a Si dangling bond (backed by two Ge and one O) near the interface of HfO2/SiO2 on Si0.75Ge0.25(001) strained to Si, 0.4 Å into the Si0.75Ge0.25 from interface 4, the lower (001) face of Si0.75Ge0.25 against SiO2, total charge 0, reaction: among the atoms of Si-Cl + H2O, a step that breaks Si-Cl and forms Si-O, Hf-Cl and Cl-H / HISS (remark: one path at one site in one model; the reactants have a lower arrangement; not checked against measurements) / energy of the initial state relative to the neutral passivated site alone and H2O in the gas 0.37 eV
SiO₂/Si(001), Si dangling bond (backed by three Si, a model of the Pb1 centre) near the interface, 0.6 Å into the Si from interface 2, total charge 0, reaction: Si-H + H2O → Si-OH + H2 / r²SCAN (remark: one path at one site in one model; not checked against measurements) / energy of the initial state relative to the neutral passivated site alone and H2O in the gas -0.04 eV / energy of the transition state relative to the neutral passivated site alone and H2O in the gas 1.47 eV
Si DB with Si_2O backbonding near the Al₂O₃/Si(001) interface, 0.6 Å into the Si from interface 1, the upper (001) face of Si against Al2O3, total charge 0, reaction: Si-H + H2O → Si-OH + H2 / HSE (remark: one path at one site in one model; not checked against measurements) / energy of the initial state relative to the neutral passivated site alone and H2O in the gas -0.03 eV / energy of the transition state relative to the neutral passivated site alone and H2O in the gas 1.25 eV / energy of the final state relative to the neutral passivated site alone and H2O in the gas 0.03 eV
three-coordinated Si defect (2 × Si, 1 × O neighbors) near the interface of Si(001) with a SiO₂/HfO₂ stack, SiO₂ next to the Si, 0.6 Å into the Si from interface 1, the upper (001) face of Si against SiO2, total charge 0, reaction: Si-H + H2O → Si-OH + H2 / HISS (remark: one path at one site in one model; the molecule starts bonded to another atom; not checked against measurements) / energy of the initial state relative to the neutral passivated site alone and H2O in the gas -1.59 eV
SiO₂ on fully strained Si₀.₇₅Ge₀.₂₅(001) (a_∥ = a_Si), Si dangling bond (backed by two Si and one Ge, a model of the Pb1 centre) near the interface, 1.0 Å into the Si0.75Ge0.25 from interface 1, total charge 0, reaction: Si-H + H2O → Si-OH + H2 / r2SCAN+rVV10 (remark: one path at one site in one model; not checked against measurements) / energy of the initial state relative to the neutral passivated site alone and H2O in the gas -0.41 eV / energy of the transition state relative to the neutral passivated site alone and H2O in the gas 1.64 eV
a Ga dangling bond (backed by three N) near the interface of Al2O3 on Al0.25Ga0.75N(0001), 0.9 Å into the Al0.25Ga0.75N from interface 1, the Ga face, (0001), of Al0.25Ga0.75N against Al2O3, total charge 0, reaction: Ga-H + H2O → Ga-OH + H2 / r²SCAN (remark: one path at one site in one model; not checked against measurements) / energy of the initial state relative to the neutral passivated site alone and H2O in the gas 0.43 eV / energy of the transition state relative to the neutral passivated site alone and H2O in the gas 1.20 eV
a C dangling bond (backed by three C, a C on a Si site of the top layer) near the interface of SiO2 on the polar faces of 4H-SiC (model 4), 0.9 Å into the 4H-SiC from interface 1, the Si face, (0001), of 4H-SiC against SiO2, total charge 0, reaction: C-H + H2O → C-OH + H2 / RPBE (remark: one path at one site in one model; not checked against measurements) / energy of the initial state relative to the neutral passivated site alone and H2O in the gas 0.81 eV / energy of the transition state relative to the neutral passivated site alone and H2O in the gas 5.21 eV
As DB [one Al, one Ga, one In back-bonded] near the Al₂O₃/As-terminated In₀.₅Ga₀.₅As(001) interface, 1.0 Å into the In0.5Ga0.5As from interface 2, the lower As-terminated (001) face of In0.5Ga0.5As against Al2O3, total charge 0, reaction: As-H + H2O → As-OH + H2 / HSE (remark: one path at one site in one model; an end point may not be fully relaxed; the path dips below its start; not checked against measurements) / energy of the initial state relative to the neutral passivated site alone and H2O in the gas 0.04 eV
Si dangling bond back-bonded to two N and one O near the Si₂N₂O/Si(001) interface, 3.5 Å into the amorphous Si2N2O from interface 1, total charge 0, reaction: Si-H + H2O → Si-OH + H2 / r²SCAN (remark: one path at one site in one model; not checked against measurements) / energy of the initial state relative to the neutral passivated site alone and H2O in the gas 0.03 eV / energy of the transition state relative to the neutral passivated site alone and H2O in the gas 1.67 eV / energy of the final state relative to the neutral passivated site alone and H2O in the gas -0.09 eV
Ge DB with Ge_2O backbonding near the GeO₂/Ge(001) interface, 0.9 Å into the Ge from interface 1, total charge 0, reaction: Ge-H + H2O → Ge-OH + H2 / HSE (remark: one path at one site in one model; an end point may not be fully relaxed; the path dips below its start; not checked against measurements) / energy of the initial state relative to the neutral passivated site alone and H2O in the gas 0.49 eV
Si dangling bond back-bonded to two N and one O near the Si₄O₅N₂/Si(001) interface, 4.1 Å into the amorphous Si4O5N2 from interface 1, total charge 0, reaction: Si-H + H2O → Si-OH + H2 / r2SCAN+rVV10 (remark: one path at one site in one model; an end point may not be fully relaxed; not checked against measurements) / energy of the initial state relative to the neutral passivated site alone and H2O in the gas -0.49 eV / energy of the final state relative to the neutral passivated site alone and H2O in the gas -2.40 eV